Calculated properties

Compound & Space group & Case & Method & Highest spin moment of any atom [μB] \\
\hline
BaIrSbO$_6$ & P312 & (11$\bar{2}$0) face, 8.0 Å thick film & HISS & 0.637 \\
Ba2V3O9 & P21 & - & DFT (LDA) & 0.877 \\
ordered CuBr$_{0.5}$Cl$_{1.5}$ & Pm & - & HSE06+D3(BJ) & 0.627 \\
NdSb$_2$O$_4$I & P4/mmm & - & SOGGA11 & 2.850 \\